{"compound": "Fr2HgF6", "space_group": "#225", "system": "neutral F vacancy, supercell size: 36 atoms, reference: pure elements", "method": "r²SCAN+SOC", "formation energy [eV]": 0.60}
{"compound": "Cd6S5Se", "space_group": "#21", "system": "neutral Cd vacancy (next to 4 S), supercell size: 24 atoms, reference: pure elements", "method": "optB86b-vdW", "remark": "doubtful: it includes the strain energy of another functional's geometry", "formation energy [eV]": 3.90}
{"compound": "Au3Ag4Sn2", "space_group": "#12", "system": "neutral Sn-on-Ag antisite (next to 4 Ag, 4 Au and 4 Sn), supercell size: 36 atoms, reference: pure elements", "method": "HSE06", "remark": "doubtful: it includes the strain energy of another functional's geometry", "formation energy [eV]": 0.54}
{"compound": "ordered HfSnS3.5Se0.5", "space_group": "#6", "system": "neutral S vacancy (site 6 of 7), supercell size: 24 atoms, reference: pure elements", "method": "rVV10", "formation energy [eV]": 1.69}
{"compound": "CaMg6ZnO8", "space_group": "#123", "system": "neutral O vacancy (next to 2 Ca, 2 Mg and 2 Zn), supercell size: 32 atoms, reference: pure elements", "method": "SCAN", "remark": "doubtful: it includes the strain energy of another functional's geometry", "formation energy [eV]": 5.84}
{"compound": "La2AsTe", "space_group": "#166", "system": "neutral Te-on-As antisite, supercell size: 28 atoms, reference: pure elements", "method": "HSE06", "remark": "doubtful: it includes the strain energy of another functional's geometry", "formation energy [eV]": 0.11}
{"compound": "Ag3GaBi3S8", "space_group": "R-3m", "system": "neutral Ag-on-S antisite (6-fold site), 30-atom cell, from the pure elements", "method": "HSE06", "remark": "doubtful: it includes the strain energy of another functional's geometry", "formation energy [eV]": 1.02}
{"compound": "Y2ZrP3", "space_group": "#139", "system": "neutral interstitial Zr, supercell size: 30 atoms, reference: pure elements", "method": "PET-MAD-S 1.6 (machine-learned potential)", "formation energy [eV]": 3.46}